{"compound": "Al8P5Bi3", "space_group": "Pm", "method": "evGW0@r²SCAN", "calculated band gap [eV]": 0.48}
{"compound": "GaHf2C", "space_group": "P63/mmc", "system": "(11-20) facet, 8.1 Å thin film", "method": "PET-OMat-S (machine-learned potential)", "surface energy [J/m2]": 2.01}
{"compound": "Ca3BaO4", "space_group": "Pm-3m", "method": "LDA", "shear modulus (Hill average) [GPa]": 63.73, "Young's modulus (Hill average) [GPa]": 160.2, "Poisson's ratio (Hill average)": 0.257, "longitudinal speed of sound in a polycrystal [km/s]": 6.671, "transverse speed of sound in a polycrystal [km/s]": 3.814, "elastic Debye temperature [K]": 509.0}
{"compound": "GaIn3Rh4Zr4", "space_group": "Imm2", "method": "LDA", "calculated band gap [eV]": 0.00}
{"compound": "ZrTiO4", "space_group": "I41md", "method": "rigid-ion Morse (force field)", "volume [Å³/atom]": 11.7}
{"compound": "Al4Fe3", "space_group": "I4/mmm", "system": "(100) facet, 7.4 Å thin film", "method": "PBEsol", "density of states within about 0.2 eV of the Fermi level [states/eV per atom]": 0.806, "spin polarisation near the Fermi level [%]": -29.19, "largest spin moment on one atom [μB]": 2.532}
{"compound": "Al3CuCo2", "space_group": "P4/mmm", "system": "(110) facet, 6.0 Å thin film", "method": "HSE06", "remark": "doubtful: it includes the strain energy of another functional's geometry", "surface energy [J/m2]": 1.36}
{"compound": "NiLaGe", "space_group": "P4/nmm", "system": "(100) facet, 6.3 Å thin film", "method": "r2SCAN", "work function [eV]": 2.63}
{"compound": "Ga3N2P", "space_group": "P31m", "method": "HSE06", "volume [Å³/atom]": 14.0}
{"compound": "TaCuAgLiTe4", "space_group": "P222", "method": "r2SCAN", "volume [Å³/atom]": 31.6}
{"compound": "Ga3AgBa2", "space_group": "Fmmm", "system": "Ba-site Rb (Rb_Ba) (next to 2 Ag and 10 Ga), substituted fraction x = 1/8", "method": "BEEF-vdW", "remark": "doubtful: it includes the strain energy of another functional's geometry", "substitution energy [eV]": 1.50}
{"compound": "SrCaYAgSe4", "space_group": "P2/m", "method": "MS-PBEl", "formation energy [eV/atom]": -1.62}
{"compound": "dititanium nitride", "space_group": "P-3m1", "system": "neutral Ti interstitial (Ti_i), 27-atom supercell", "method": "r2SCAN", "density of states within about 0.4 eV of the Fermi level [states/eV per atom]": 0.708}
{"compound": "ScTeSe", "space_group": "Cmcm", "system": "(010) facet, 7.2 Å thin film", "method": "r2SCAN", "surface energy [J/m2]": 0.67}
{"compound": "Pb2Pd6Sc", "space_group": "P-62m", "method": "r²SCAN+rVV10", "formation energy [eV/atom]": -0.46}
{"compound": "HgZn2S3", "space_group": "Cmc21", "system": "(110) surface, 7.6 Å film", "method": "GAM", "ionization energy [eV]": 6.11}
{"compound": "K3Cs3As2", "space_group": "R-3m", "method": "r2SCAN", "volume [Å³/atom]": 51.7}
{"compound": "B2 TiRu", "space_group": "Pm-3m", "system": "Rh substituting for Ti, 1 in 16", "method": "r2SCAN", "substitution energy [eV]": 2.72}
{"compound": "beta-beryllium monoxide", "system": "Be-site Au (Au_Be), substituted fraction x = 1/32", "method": "r²SCAN+D3(BJ)-ATM", "net spin moment of the cell [μB]": 1, "largest spin moment on one atom [μB]": 0.452}
{"compound": "V2CaO5", "space_group": "P21/m", "method": "r2SCAN", "lattice constant a [Å]": 4.929, "lattice constant b [Å]": 3.571, "lattice constant c [Å]": 11.31}
{"compound": "W3Ti", "space_group": "Immm", "system": "(010) facet, 4.4 Å thin film", "method": "r2SCAN", "density of states within about 0.2 eV of the Fermi level [states/eV per atom]": 1.123}
{"compound": "Cu2P", "space_group": "Fm-3m", "system": "(111) facet, 15.6 Å thin film", "method": "BLYP", "remark": "doubtful: it includes the strain energy of another functional's geometry", "surface energy [J/m2]": 0.35}
{"compound": "Y2Ba3O6", "space_group": "I4/mmm", "system": "(101) facet, 8.5 Å thin film", "method": "r2SCAN", "mean distance to the nearest neighbour [Å]": 2.276, "distance between the film's outermost nuclei [Å]": 7.952, "shortest distance between two atoms [Å]": 2.108}
{"compound": "BiBa2", "space_group": "I4/mmm", "system": "neutral vacant Bi site (Vac_Bi), 30-atom supercell, Bi-rich conditions", "method": "HSE06", "remark": "doubtful: it includes the strain energy of another functional's geometry", "formation energy [eV]": 3.61}